When the loss of the CH3CH(CH2)CH3 ligand from Al(CH3CH(CH2)CH3)F2* to form AlF2* and CH3CH(CH2)CH3* on the Al-terminated (110) surface of Al3Ta is calculated with rev-vdW-DF2 (remark: this method puts whole depositions too far uphill), the energy change of the surface reaction, each species adsorbed on its own is 0.84 eV.
We ran rev-vdW-DF2 on the reaction Al(dmap)I* → Al(dmap)* + I* on Al-terminated θ-CuAl2(001) (dmap: 1-dimethylamino-2-propoxide) (remark: this method puts whole depositions too far uphill) and found that its energy change of the surface reaction, each species adsorbed on its own is 0.30 eV.
We ran RPBE//r2SCAN+rVV10 on the etch step (*N)SiF3 + H(g) → *N• + SiHF3(g) (H• breaking the last Si-N back bond, from the Si side; once the site has reacted with 2 HF) on amorphous Si3N4 surface with 4.3 F/nm² and 4.3 NH/nm² (at a site with one Si that starts bonded to F at 1.57, F at 1.58, F at 1.58 and N at 1.67 Å, whose 1.67 Å bond breaks, 1.16 nm² cell) (remark: not checked against measurements; its edge-sharing tetrahedra may be unusually reactive; one patch of a glass that a learned potential made; one site of one small amorphous model; the surface is metastable, as it has a lower form) and found that its reaction energy from separated reactants to separated products is 0.26 eV, its ΔE (separated reactants → adsorbed products) is 0.34 eV and its desorption energy of the gas-phase product is -0.09 eV.
We ran rev-vdW-DF2 on the reaction BHOC(CH3)(CHC(CH3)(O))* → BOC(CH3)(CHC(CH3)(O))* + H* on Cu(111) (remark: not checked against measurements) and found that its energy change of the surface reaction, each species adsorbed on its own is 0.01 eV.
When the ScBr3* + AlCl2* → AlBrCl2* + ScBr2* step on the (111) surface of Al3Sc with mixed Al/Sc termination is calculated with rev-vdW-DF2 (remark: this method puts whole depositions too far uphill), the energy change of the surface reaction, each species adsorbed on its own is 0.86 eV.
When the reaction [C6H4N3]* + Mo(CO)6 → [C6H4N3]Mo(CO)5* + CO at a full inhibitor layer of benzotriazole (bound by benzotriazole + OH* → C6H4N3* + H2O; 3.6 per nm²), less one molecule per cell, on non-crystalline Al2O3 with 7.2 surface OH groups per square nanometer (1.11 nm² of surface per supercell) is calculated with HSE06-D3(BJ)//r2SCAN+rVV10 (remark: not checked against measurements; one patch of a glass that a learned potential made; the slab has a lower form), the final-state energy with products adsorbed, relative to reactants at infinite separation is -0.20 eV and the reaction energy from the separated reactants to the separated products is 0.00 eV.
We ran optB88-vdW//rev-vdW-DF2 on OSiO(ads) → SiO(ads) + O(ads) on Si-terminated IrSi(011) (axes b < a < c) (remark: not checked against measurements) and found that its energy change of the surface reaction, each species adsorbed on its own is 1.23 eV.
We ran rev-vdW-DF2 on CH3OH(ad) → CH3O(ad) + H(ad) on EtCp/Ru(0001) (EtCp precoverage 1.3 × 10¹⁴ cm⁻²) (slab area 1.59 × 10⁻¹⁴ cm² per cell) (remark: not checked against measurements) and found that its energy change of the surface reaction, each species adsorbed on its own is -0.63 eV.
When the decomposition OSiO* → SiO* + O* over Al-terminated γ-TiAl(110) is calculated with optB88-vdW//rev-vdW-DF2 (remark: not checked against measurements), the energy change of the surface reaction, each species adsorbed on its own is -0.40 eV.
We ran optB88-vdW//rev-vdW-DF2 on CNC* dissociation into CN* and C* on Ni(111) (remark: not checked against measurements) and found that its energy change of the surface reaction, each species adsorbed on its own is -0.43 eV.
When the reaction RuCp2 → Ru(C5H5)* + C5H5* (RuCp2 = bis(cyclopentadienyl)ruthenium) on native copper oxide modeled as Cu2O(100) with 5.6 bridging OH nm⁻² (1.43 nm² of surface per supercell) is calculated with rev-vdW-DF2//r2SCAN+rVV10 (remark: not checked against measurements), the ΔE_rxn (separated reactants → adsorbed products, surface annealed) is 1.88 eV.
We ran ωB97M-V//r2SCAN+rVV10 on the etch step PF3(g) → F (on 3 Sr and 1 Ti) + PF2 (on 1 O and 2 Sr) (PF3 breaking its P-F bond) on adsorbate-free, SrO-terminated (001) slab of tetragonal SrTiO3 (periodic surface cell, 1.21 nm² in area) (remark: not checked against measurements) and found that its E(product) − E(separated reactants) is -3.09 eV.
We ran optB88-vdW//r2SCAN+rVV10 on the reaction Ru(tmm)(CO)3 → Ru(tmm)(CO)2* + CO* (Ru(tmm)(CO)3 = tricarbonyl(trimethylenemethane)ruthenium) at a full inhibitor layer of ethanethiol (bound by EtSH → C2H5S* + ½ H2; 5.0 per nm²), less one molecule per cell, on clean TiN(100) (1.78 nm² of surface per supercell) (remark: not checked against measurements) and found that its final-state energy with products adsorbed, relative to reactants at infinite separation is -0.35 eV.
We ran ωB97M-V//r2SCAN+rVV10 on the reaction O-H* + SiMe2(nOct)(NMe2) → O-SiMe2(nOct)* + HNMe2 (SiMe2(nOct)(NMe2) = (dimethylamino)dimethyl(octyl)silane) on methylated amorphous SiO2 (a model of SiOCH), with 2.8 Si-CH3 and 1.4 OH per nm² (2.90 nm² cell) (remark: not checked against measurements; one patch of a glass that a learned potential made; the slab may have a lower form) and found that its final-state energy with products adsorbed, relative to reactants at infinite separation is -1.67 eV, its reaction energy from the separated reactants to the separated products is -1.27 eV and its desorption energy of the gaseous by-product is 0.40 eV.
We ran rev-vdW-DF2 on r2SCAN+rVV10 geometries on the reaction Ti-O + H2O → Ti-OH + H-O of one molecule with one Ti-O bond in amorphous TiSi2O6 (at one 1.81 Å bond picked as typical, with the attacked Ti bonded to 4 O, and the leaving O to 1 Si and 1 Ti at an angle of 155° to the bond) (remark: the same calculation in r2SCAN+rVV10 missed its lab check on reaction energies; a learned potential made the glass; the search is unsure in glasses with a metal; the attacked bond doesn't fully break) and found that its reaction energy ΔE referenced to the isolated molecule and the bare glass, negative if favorable is 0.20 eV.
We ran RPBE//rev-vdW-DF2 on Cl abstraction from adsorbed cyclo[CH(SiCl3)CHCHCHCH] giving adsorbed cyclo[CH(SiCl2)CHCHCHCH] and adsorbed Cl on Ni-terminated δ-Ni2Si(100) (b < a < c setting) (remark: not checked against measurements) and found that its energy change of the surface reaction, each species adsorbed on its own is -0.64 eV.